When CsNaIn2O2 in Cm, monoclinic is calculated with PBEsol, the me* is 0.41 m₀. We ran r2SCAN+D3(BJ) on RbMg4P2Sb in P4/mmm and found that its formation energy from the elements is -0.69 eV atom⁻¹. When GaAl3P2Bi2 in R3m, rhombohedral (ε_biax = -0.75% in the (0001) plane) is calculated with MACE-MPA-0 (machine-learned potential), the lowest optical-branch frequency at the BZ center (negative for an imaginary mode) is 33.49 cm⁻¹. We ran r2SCAN+D3(BJ) on Al6P2AsSb3 in P3m1 (remark: doubtful) and found that its static dielectric constant κ is 10.8. When NaMgAsO4 in I-4, tetragonal (5 GPa) is calculated with HSE06, the calculated E_gap is 6.11 eV. When Be2Cd2SeTe3 in Amm2 is calculated with r2SCAN (remark: without LO-TO splitting), the highest phonon wavenumber at q = 0 (without LO–TO splitting) is 456 cm⁻¹. We ran PBEsol on MgVO3 in Cmcm, orthorhombic and found that its B0 is 116 GPa. We ran PBEsol on ScLiSTe in R-3m, rhombohedral and found that its static dielectric constant κ is 16.3.